wurtzite GaN (space group P63mc), Cd on Ga's site next to Sn on Ga's site, in its lowest form at each charge
functional: DD-r2SCAN
remark: not checked against measurements
relaxation volume in charge state 0: 14.7 Å³
formation energy sensitivity to equibiaxial tensile strain in the (001) plane for the defect with charge 0, ∂E_form/∂ε: -301 meV/%
rate of change of the formation energy with uniaxial-stress tensile strain along [100], q = 0, lowest value over orientations: -104 meV/%
rate of change of the formation energy with uniaxial-stress tensile strain along [100], q = 0, highest value over orientations: -100 meV/%

fluorinated (111) facet of bixbyite-structured Y2O3 carrying 3.1 bridging fluorine atoms per square nanometer, after taking up 0.5 HF per square nanometer, reaction HF(g) → HF(surface, split or whole), surface unit cell of 1.94 nm²
functional: RPBE//r2SCAN+rVV10
remark: not checked against measurements
coverage-averaged reaction energy, 0 → this coverage: -1.47 eV

Co at the Ir(111)/TaN(0001) coincidence interface with N-terminated WC-type TaN, one solute atom per 1.02 nm², with TaN strained 2.7% and 2.7% to fit a 16:13 surface-cell match at 13.9° rotation
functional: r2SCAN
remark: not checked against measurements; an idealized interface, with no sites tried inside the TaN; the fracture surfaces are metastable
fracture-surface segregation energy of a solute in Ir, from a bulk substitutional site to the Ir fracture surface, negative if bound: -1.56 eV

amorphous Ga-Zn oxide (Ga:Zn = 5:1), metal with a share of the trapped electrons at interstitial H (charge -1; with two electrons trapped on metals)
functional: r2SCAN ΔSCF
remark: not checked against measurements; a learned potential made the glass; without the cell's charged background, about 0.2 eV higher per unit of positive charge; some sites may ionize in a larger cell; some sites aren't minima in HSE06; most sites include a lasting rearrangement of the glass
average Ga 2p binding energy shift for 57 sites occupied by Ga, with respect to the Ga average in the defect-free film: -0.51 eV
min. ΔBE(Ga 2p) (57 Ga sites, vs. mean Ga BE of the defect-free film): -1.24 eV
Ga 2p core-level binding energy shift relative to the Ga average in the defect-free film (maximum over 57 sites where the atom is Ga): 0.06 eV
average Ga 2p binding energy shift of the 49 Ga atoms coordinated by 3 O, with respect to the Ga average in the defect-free film: -0.51 eV
average Ga 2p binding energy shift of the 8 Ga atoms coordinated by 4 O, with respect to the Ga average in the defect-free film: -0.54 eV

protolytic elimination of HCl from Zr(NH2)2Cl2 + NH3 to form Zr(NH2)3Cl in the gas phase
functional: ωB97X-D3(BJ)
length of the new zirconium–nitrogen bond in the first reaction product: 2.03 angstrom
BO_Mayer(Zr–N) of the new bond in product 1: 1.04
charge on Zr in the first product from Hirshfeld population analysis: 0.74 e
r(H–Cl) for the bond formed in the second product: 1.28 angstrom
MBO(H–Cl) for the new bond in the second product: 0.99

monoclinic HfO2 (space group P21/c, no. 14), O–Ti complex (O_i–Ti_Hf), charge -1, spin 1/2, about C1 symmetry, nucleus: Ti with 7 O at 1.86 to 2.52 Å, part of the defect, 3.61 Å from the atom with the most spin
functional: HSE06
remark: this charge is never the stable one
net unpaired spin inside the atomic Voronoi polyhedron: -0.001 electrons
N_d↑ − N_d↓ in the atom's PAW sphere: -0.001 electrons

the reaction MoO2(acac)2(g) + 6 SiH(CH3)3(g) → Mo(s) + 5 Si(CH3)3(OH)(g) + 3 CHCCCH(g) + SiO(g) + 7 H2(g) + CH4(g), acac: acetylacetonate
functional: r2SCAN+rVV10//rev-vdW-DF2
remark: this method missed its lab check, putting depositions too far uphill
electronic contribution to the reaction energy: 13.95 eV
Gibbs free energy change at 200 °C for gaseous reactants and products each at 1 bar: 5.66 eV
Gibbs free energy change at 300 °C for gaseous reactants and products each at 1 bar: 4.20 eV
Gibbs free energy change at 400 °C for gaseous reactants and products each at 1 bar: 2.72 eV

3C-GaP, Ge substitutional on P (GeP), charge 0, spin 1/2, about C1 symmetry, nucleus: P with 4 Ga at 2.35 to 2.37 Å, 3.83 Å from the atom with the most spin
functional: DD-PBE0 on HSE06 geometries
remark: sensitive to the k-mesh
net unpaired spin inside the atomic Voronoi polyhedron: 0.028 electrons

Zn2SnO4 (P4122) with W replacing 12.5% of the Zn atoms, i.e. 3.1×10²¹ W atoms per cm³, neutral dopant in a periodic supercell, site coordinated by 6 O, undoped r2SCAN lattice parameters, site symmetry 2, without SOC
functional: TASK on r2SCAN geometries
remark: not checked against measurements; the valence band edge is ill-defined
minority-spin VB edge shift (doped − undoped), lowest split level: -0.123 eV
spectral weight of the lowest VBM-derived level (minority spin): 48 %
shift of the second-lowest minority-spin VBM-derived level upon doping: 0.017 eV
spectral weight of the second-lowest-energy component of the split valence band maximum in the minority-spin channel: 26 %

ordered Hf0.5Zr0.5O2 (space group P21, no. 4), Cd substitutional on Zr (CdZr), chemically ordered alloy
functional: DD-RSH-CAM
remark: this charge state isn't settled
Cd–O nearest-neighbour bond length for charge +2: 2.15 angstrom
Cd off-site displacement, q = +2: 0.37 angstrom
Cd–O nearest-neighbour bond length for charge +1: 2.12 angstrom
Cd off-site displacement, q = +1: 0.17 angstrom
Cd–O nearest-neighbour bond length for charge 0: 2.14 angstrom
Cd off-site displacement, q = 0: 0.11 angstrom

W(C6H6)* → W* + C6H6* on the W(110) surface
functional: harmonic transition-state theory on rev-vdW-DF2
remark: this method missed its lab check on barriers
log₁₀(k_−1/s⁻¹), reverse step, per site with θ = 1 for each reacting adsorbate, T = 300 °C: 8.3

bare β-Si3N4(0001), C atom (bonded to 2 H and 2 C; C-C 1.50 to 1.52 Å) of intact adsorbed Ru(EtCp)2, coverage 0.67 per nm²
functional: r2SCAN ΔSCF on r2SCAN+rVV10 geometries
remark: its lab check passed, but had no case like this; the surface is metastable, as it has a lower form; partly dissociated, with a bond stretched by over 18%
E_B(C 1s) (adsorbate-free surface E_vac = 0, calibrated to one experimental line): 291.53 eV

aqueous oxidation of the Si-As bond of SiH2(OH)-AsH2 (a cluster model of arsenic-doped silicon) by H2O2 with NH3, stepwise oxidation mechanism, with 3 additional explicit waters, etchant as a preformed complex at 1 M
functional: ωB97M-V/C-PCM//B3LYP-D4
remark: this method missed its lab check; the change with temperature is unreliable
log10 of the per-bond transition state theory rate in s⁻¹ at 80 °C with 1 M preformed etchant complex: 2.8

one S atom on free-standing graphene with a single C vacancy whose 3 rim atoms are replaced by N
functional: transition-state theory on r2SCAN+rVV10
remark: not checked against measurements; bonds of the sheet break open; the atom probably desorbs more easily than it passes; rough, by a factor of ten or more; no tunnelling
log10 k (k in s⁻¹) for crossing the sheet's penetration barrier at 25 °C, starting from the landing site: -38.8
log10 of the prefactor for crossing the barrier through the sheet in s⁻¹, from where it lands, 25 °C: 12.7
log10 k (k in s⁻¹) for crossing the sheet's penetration barrier at 400 °C, starting from the landing site: -10.1
log10 of the prefactor for crossing the barrier through the sheet in s⁻¹, from where it lands, 400 °C: 12.7

(101) surface of α-cristobalite SiO2 with 4.9 Q³ silanols/nm², band of the Si-O stretch of O bonded to Hf and Si (mixed with the Hf-O stretch of O bonded to Hf and Si; one mode per cell) at the reacting site before the step Hf-O-H* + Ti(OMe)4 → Hf-O-Ti(OMe)3* + MeOH (earlier: HfCl4 binds at O-H and loses Cl as HCl, then H2O replaces the grafted group's Cl with OH, releasing HCl (three times)), 1.6 nm² supercell
functional: r2SCAN+rVV10
remark: not checked against measurements
infrared band strength per cell for out-of-plane polarisation: 370 km/mol

product complex of the gas-phase ligand exchange Al(C2H5)2(CH3) + Al(CH3)3 → Al(C2H5)(CH3)2 + Al(C2H5)(CH3)2, calculated as a singlet
functional: ωB97X-D3(BJ)
Al-C distance (shorter bond that the reaction breaks): 2.13 Å
Al-C Mayer bond order (shorter bond that the reaction breaks): 0.60
Al-C distance (longer bond that the reaction breaks): 3.66 Å
Al-C Mayer bond order (longer bond that the reaction breaks): 0.00
r(Al–C) for the shorter of the bonds formed in the reaction: 1.96 angstrom
Mayer bond order of the shorter Al-C bond formed in the reaction: 1.08

Ga2In≡As• dangling-bond center near the Al2O3/In0.5Ga0.5As(110) interface, 1.0 Å into the In0.5Ga0.5As from interface 1, the upper (110) face of In0.5Ga0.5As against Al2O3, total charge 0, reaction: As• + NH3 → As-NH2 + H
functional: r2SCAN+rVV10
remark: one path at one site in one model; the released atom ends up bonded, not free; an end point may not be fully relaxed; more than one step, with one saddle converged; not checked against measurements
apparent reaction barrier measured from the isolated neutral dangling bond and gaseous NH3: 1.63 eV

clean wurtzite ZnO(10-10) slab, ordered monolayer of the thiol C12H10S (R-SH → RS* + H*, R = biphenyl-4-yl, H* on a surface anion), 2.39 molecules/nm², 2 per cell
functional: BEEF-vdW on rev-vdW-DF2 geometries
remark: this kind of calculation missed its lab check; such changes were mostly too negative
ΔΦ (vacuum level shift, no band bending): -0.59 eV

Zr substituting for Mo next to O substituting for S in free-standing single-layer 2H-MoS2
functional: r2SCAN+rVV10
remark: such values missed their lab check
transition level ε(-2/-1) measured from the VBM: 1.79 eV
transition level ε(-2/-1) measured down from the CBM: -0.02 eV
(-1/-2) charge transition level relative to the vacuum level: -4.38 eV

antipolar orthorhombic (Pbca) ZrO2 with Ga on 9.38% of the cation sites and V on 9.38% of the cation sites, stress-free, one quasi-random Zr26Ga3V3O64 cell
functional: LDA
remark: not checked against measurements
min(a_pc, b_pc, c_pc): 4.947 angstrom
b_pc (a_pc ≤ b_pc ≤ c_pc): 5.012 angstrom
length of the longest pseudocubic cell edge: 5.167 angstrom

V_O in a-In-Ga-Zn-O (In:Ga:Zn = 2:3:1), model 4 (174 atoms/cell)
functional: r2SCAN + transition-state theory
remark: a learned potential made the glass; not checked against measurements; corrected for the glass's own relaxation
log10 D_0 (cm²/s), q = +2, 100–400 °C: -0.6

[TeF3(OH)2]⁻(aq), distorted tetragonal pyramidal, singlet
functional: ωB97M-V/SMD//B3LYP-D4 with no outer waters
IAO net charge q(Te): 2.18 e
mean IAO partial charge on the F ligands: -0.72 e
IAO group charge averaged over the hydroxide ligands: -0.52 e
IAO charge on the most positive H: 0.406 e

A-La2O3, Fe substitutional on La (FeLa), net spin moment: 7 μB for charge +2, 6 μB for charge +1
functional: r2SCAN
remark: the spin is unsure; from an extrapolated curve; such values missed their lab check
structural relaxation energy of the q = +2 state from the atomic positions of the q = +1 state: 0.71 eV

heavily doped AlAs (F-43m) with 1.56% substitution of Al by Si ([Si] = 3.4×10²⁰ cm⁻³), neutral dopants in a periodic supercell, undoped r2SCAN lattice parameters, without SOC
functional: TASK on r2SCAN geometries
remark: the same calculation in HSE06 missed its lab check
calculated doped-minus-undoped band gap difference using the host-like band edges: -0.047 eV